Zn2HgS2Te (Imm2, orthorhombic); DFT-LDA (remark: doubtful: the gap is so narrow that the bands may be crossed or inverted); calculated bandgap energy 0.02 eV